Simulation summary

Within r²SCAN, Co diffusion along the (11-22)[1-100] symmetric tilt grain boundary in hcp Ru (remark: this method missed its lab check) is found to have an E_seg relative to the most stable bulk Ru site (negative = bound) of -0.16 eV.